Calculated properties

## gaseous Sc(NH2), name: amidoscandium
B2GP-PLYP-D3(BJ)//ωB97X-D3(BJ) results
remark: not checked against measurements
vertical detachment energy of the anion: 0.67 eV